At the PBE level, Ni6SiAs2 in P-62m, no. 189 shows a heat of formation of -0.4 eV per atom.